- TaOI2 [C2/m]: r²SCAN+rVV10 E_form -1.45 eV atom⁻¹
- Re2Ni2Os [Ama2, no. 40]: r²SCAN E_form -0.03 eV atom⁻¹
- Lu3TaO7 [R3m, no. 160]: r²SCANh cell volume per atom 15.6 Å3/atom
- CsSbCl6 [C2/c], no spin: PBE E_form -1.13 eV atom⁻¹
- IrAsP [P21/c, no. 14], gap: HSE06, wavelength: 589, thickness: 500: r²SCAN with independent particles and HSE06's gap, where absorption reaches 1 per μm (remark: by direct transitions alone, 0.50 eV above the indirect gap) photon energy at α = 1 × 10⁴ cm⁻¹ 1.83 eV
- W2Cl7 [C2, no. 5]: r²SCAN+U+rVV10 crystallographic density Dx 4.29 g/cm3, energy above the lowest-energy combination of other phases 97 meV per atom
- CoMn2F6 [C2/c, no. 15]: r²SCAN+U cell volume per atom 11.8 Å3/atom
- alpha-Cu3V2O8 [P-1]: r²SCAN E_form -1.71 eV atom⁻¹
- K2AgBi [Cmcm, no. 63]: r²SCAN electronic contribution to the dielectric constant from r2SCAN 7.41
- ordered TiRu2Ge0.5Si0.5 [P4/mmm, no. 123]: r²SCAN E_form -0.86 eV atom⁻¹
- PrRe4Si2 [Cmmm, no. 65]: PBE crystallographic density Dx 12.91 g/cm3, energy above the lowest-energy combination of other phases 10 meV per atom, density of states at the Fermi level 0.73 per eV per atom
- KNbO3 [Amm2, no. 38]: an optimally tuned hybrid with spin-orbit coupling calculated band-gap energy 3.90 eV
- MgScBS4 [Pnma, no. 62]: r²SCANh E_form -1.41 eV atom⁻¹
- CsBr3 [Pnma]: HSE06 calculated band-gap energy 3.27 eV
- ScFeCo [Imma, no. 74]: r²SCAN maximum on-site magnetic moment 2.65 μB, absolute value of the spin polarization at EF 32 %
- VW2AlB4 [Pmmm, no. 47], no spin: r²SCAN bulk modulus B0 282 GPa